PBE0-D3(BJ)//ωB97X-D3(BJ) predicts that the gas-phase DEA channel NbF5(C2H4) + e⁻ → NbF5⁻ + C2H4 (remark: not checked against measurements) has an Eth (thermochemical, 0 K) of -1.48 eV.
PBEsol on HSE06 geometries gives La on Hf's site in HfZrO4 (space group Pc) (polar orthorhombic phase, Hf and Zr in alternate (001) planes, charge +2, spin 3/2, about C1 symmetry, nucleus: O with 1 O at 2.08 Å, 2 Hf at 2.19 to 2.26 Å and 2 Zr at 2.22 to 2.34 Å, 6.34 Å from the atom with the most spin) (remark: a lower, rearranged state exists; the defect's images may have set the spin's place) an a_iso(¹⁷O) of -15.5 MHz, an anisotropic ¹⁷O hyperfine coupling constant b (A∥ = a + 2b) of -18.8 MHz, a ¹⁷O quadrupolar coupling constant CQ of -5.22 MHz and a ∫(ρ↑ − ρ↓) dV over the atom's Voronoi cell of 0.357 electrons.
r2SCAN + Boltzmann transport with a constant mean free path gives CaCu (space group P2_1/m) (r2SCAN-optimized geometry with lattice parameters b < a < c) (remark: not checked against measurements) a transverse orbital magnetoresistance Δρ/ρ at Bλ = 100 T nm (averaged over three axes) of 5.0 %, a transverse orbital magnetoresistance Δρ/ρ at Bλ = 1000 T nm (averaged over three axes) of 85 %, an orbital LMR at B × MFP = 100 T nm (mean of three axes) of 1.8 % and an orbital LMR at B × MFP = 1000 T nm (mean of three axes) of 20 %.
ωB97X-D3(BJ) gives the transition state of the gas-phase insertion RhCl(PF3)2 + SiH2 → Rh(SiH2Cl)(PF3)2 (singlet path) a d(Rh–Cl) of the breaking bond of 2.60 Å, a Mayer bond order for the Rh-Cl bond being cleaved of 0.33, an interatomic distance R(Rh-Si) of the incipient bond of 2.46 Å, a MBO of the forming Rh–Si bond of 0.52, an interatomic distance R(Si-Cl) of the incipient bond of 2.19 Å and a MBO of the forming Si–Cl bond of 0.89.
rev-vdW-DF2//r2SCAN+rVV10 predicts that the reaction O-H* + MoCl5 → O-MoCl4* + HCl at a full inhibitor layer of (dimethylamino)trimethylsilane (bound by SiMe3(NMe2) + H* → SiC3H9* + C2H7N; 2.0 per nm²), less one molecule per cell, on OH- and NH-terminated β-Si3N4(0001) (6.0 OH/nm², 6.0 NH/nm²) (1.50 nm² supercell) (remark: not checked against measurements; from a constrained structure, not a true saddle; the slab has a lower form) has a transition-state energy relative to the separated reactants of -0.04 eV, a ΔE‡ (from the adsorbed state) of 1.11 eV and a shift of the transition-state energy by the inhibitor, inhibited less uninhibited surface, each at its best site of -0.26 eV.
detailed balance with unit sticking on rev-vdW-DF2 predicts that the CO/Co(0001) adsorption system (remark: this method missed its lab check on binding energies) has a base-10 logarithm of the desorption rate constant in s⁻¹ at 200 °C of -2.8, a base-10 logarithm of the desorption rate constant in s⁻¹ at 300 °C of 0.4 and a base-10 logarithm of the desorption rate constant in s⁻¹ at 400 °C of 2.6.
r2SCAN meta-GGA predicts that the hydrogen–vacancy complex (H(i)–V(Mg)) in MgO (charge -1, C4v symmetry, local vibrational mode: the highest of 2, mainly a stretch of O-H) has a H→D isotope shift of the defect's harmonic vibrational frequency of -945.1 cm^-1, a ratio of harmonic wavenumbers before and after replacing the H atom in the defect with deuterium of 1.374 and a harmonic isotopic shift on replacing ¹⁶O with ¹⁸O at a site 0.98 Å from the defect's H of -11.1 cm^-1.
HSE06 hybrid DFT predicts that D022 Al3Ta (space group I4/mmm) (Al3Ti-type structure) (remark: not checked against measurements) has a ballistic-limit conductance per cross-sectional area, current crossing the (001) plane of 0.0970 ×10¹⁵ S/m², a ballistic-limit conductance per cross-sectional area, current crossing the (100) plane of 0.102 ×10¹⁵ S/m², a ballistic-limit conductance per cross-sectional area, current crossing the (110) plane of 0.0998 ×10¹⁵ S/m², a ballistic-limit conductance per cross-sectional area, current crossing the (101) plane of 0.105 ×10¹⁵ S/m², a ballistic-limit conductance per cross-sectional area, current crossing the (111) plane of 0.102 ×10¹⁵ S/m² and an orientation-averaged ballistic conductance per unit area of 0.105 ×10¹⁵ S/m².
ωB97M-V//ωB97X-D3(BJ) predicts that gas-phase decomposition of the GeCl3(OAc)⁻ anion to OAc⁻ and neutral GeCl3 (remark: not checked against measurements) has a dissociation energy at 0 K of 2.41 eV.
HSE06 (partly with r2SCAN force constants) + T-matrix and Boltzmann transport gives a cadmium dopant on a zinc site in ZnO (neutral, defect concentration 1 × 10²⁰ cm⁻³) (remark: the same calculation in r2SCAN missed its lab check; the longest shear waves are probably too slow) a mean phonon-defect scattering rate at 0.5 THz (mass perturbation only) of 0.0058 ns⁻¹ and a mean phonon-defect scattering rate at 1 THz (mass perturbation only) of 0.096 ns⁻¹.
r2SCAN meta-GGA predicts that an O atom (bonded to 1 In, 1 Ga and 1 Zn; 3.11 Å from the defect) at interstitial H (charge +1; as a hydroxyl; nearest metals Zn at 2.4 Å, In at 2.6 Å, In at 2.7 Å, Zn at 2.9 Å and Zn at 3.0 Å) in amorphous InGaZnO4 (cooled at 3 K/ps) (remark: such values missed their lab check; a learned potential made the glass) has a ¹⁷O quadrupole coupling C_Q (eQV_zz/h) of 4.09 MHz and a η (EFG) of 0.82.
rev-vdW-DF2 predicts that solid Ni(C8H16N3S2)2 (C8H16N3S2 has SMILES CCN(CC)C([S-])=NC(=S)N(C)C) (molecular crystal, space group P21/c, 2 formula units per primitive cell) has a Ni-S bond length (avg.) of 2.174 Å, a min. intermol. C-H dist. of 2.71 Å, a min. intermol. H-H dist. of 2.20 Å, a min. intermol. N-H dist. of 2.68 Å and a min. intermol. Ni-C dist. of 3.60 Å.
rev-vdW-DF2 predicts that pseudomorphic Hf on monolayer MoS2 (remark: the same calculation in r2SCAN+rVV10 missed its lab check on wetting) has a film growth energy per atom for ML 1 with unstrained bulk metal as the reference (negative sign = wetting) of 0.95 eV, a ΔE per atom for adding monolayer 2 from unstrained bulk metal of -0.25 eV, a ΔE per atom for adding monolayer 3 from unstrained bulk metal of 0.02 eV, a formation energy of the first monolayer per unit area, from the bulk metal and the bare substrate of 1.76 J/m2 and a cohesive energy per atom of the first monolayer on the substrate, including film–substrate bonding, vs. free atoms (positive = bound) of 5.53 eV.
CCSD(T)//PBE0-D3(BJ) predicts that the gas-phase reaction Zr(vinyl)4 → Zr(vinyl)3 + vinyl (remark: not checked against measurements) has a bond dissociation enthalpy at 298 K of 311.5 kJ/mol.
RPBE//rev-vdW-DF2 predicts that H atom transfer from adsorbed CH2CHCHC to the Al-terminated RuAl(100) surface, leaving CHCHCHC* (remark: not checked against measurements) has a reaction energy for separately adsorbed reactants and products of 0.48 eV.
r2SCAN+rVV10 with PBEsol's Born charges and ε∞ gives perovskite LaScO3 ((110) film at +2% biaxial strain, space group Pnma, pseudocubic axes a ≤ b, single domain at 0 K and fixed strain) (remark: not checked against measurements) a minimum eigenvalue of the total (electronic + ionic) dielectric tensor of 29.1, a second-largest principal static dielectric constant of 31.1 and a largest eigenvalue of the static dielectric tensor of 34.1.
DD-PBE0 predicts that O vacancy in amorphous In–Ga–Zn–O with a cation ratio In:Ga:Zn of 5:1:3 (168-atom supercell, sample 4) (remark: a learned potential made the glass; not checked against measurements; corrected for the glass's own relaxation) has a macroscopic migration barrier, highest saddle on the easiest long-range path minus deepest-site energy, q = +2 of 1.71 eV.
optB88-vdW//r2SCAN+rVV10 predicts that the reaction RuCp2 → C10H9Ru* + H* (by C-H scission; RuCp2 = bis(cyclopentadienyl)ruthenium) at a full inhibitor layer of ethanol (bound by EtOH → C2H5O* + ½ H2; 4.7 per nm²) on bare copper(111) (1.48 nm² supercell) (remark: not checked against measurements; an unconfirmed saddle; the inhibitors move aside, over an unknown barrier) has a transition-state energy relative to the separated reactants of 1.15 eV, a ΔE‡ (from the adsorbed state) of 1.86 eV and a shift of the transition-state energy by the inhibitor, inhibited less uninhibited surface, each at its best site of 0.75 eV.
r2SCAN-D4//ωB97X-D3(BJ) predicts that electron-impact dissociative attachment of BH(OH) gas forming B(OH) and H⁻ (remark: not checked against measurements) has an Eth (thermochemical, 0 K) of 1.95 eV.
r2SCAN-D4/SMD//B3LYP-D4 with 12 explicit outer waters gives the electrode reaction [Ni(OH)2(H2O)4]⁺ + e⁻ = [Ni(OH)2(H2O)4] in aqueous solution (remark: the method's mean absolute error on like measurements is 0.30 V) a standard-state reduction potential referenced to SHE of 1.20 V.
LAK on r2SCAN geometries predicts that an O atom (bonded to 3 Ga; 2.62 Å from the defect) at interstitial H (charge +1; as a hydroxyl; nearest metals Ga at 2.4 Å, Ga at 2.4 Å, Zn at 2.4 Å, Ga at 2.7 Å and Zn at 2.8 Å) in amorphous indium gallium zinc oxide with an atomic ratio of In:Ga:Zn = 1:2:1 (remark: such values missed their lab check; a learned potential made the glass) has a ¹⁷O quadrupole coupling C_Q (eQV_zz/h) of 4.15 MHz.
ωB97X-D3(BJ) predicts that gaseous SnBrI3 (name: bromotriiodotin) has a d(Sn–Br) of 2.438 Å, a central atom–ligand distance d(Sn–I) of 2.611 Å, a smallest angle between Sn–Br and Sn–I bonds at the same Sn atom of 108 deg, a largest Br–Sn–I bond angle of 109 deg, a min ∠I-Sn-I of 110 deg and a ∠(I–Sn–I)_max of 111 deg.
r2SCAN meta-GGA predicts that BaIrIn2 (space group Cmcm) (r2SCAN structure, axes a < c < b) has an average Fermi velocity of 5.69 ×10⁵ m/s.
B2GP-PLYP-D3(BJ)//ωB97X-D3(BJ) predicts that the electron-induced heterolytic cleavage TiCl3(NH2) → TiCl2(NH2)⁺ + Cl⁻ in the gas phase (remark: not checked against measurements) has an Eth (thermochemical, 0 K) of 8.54 eV.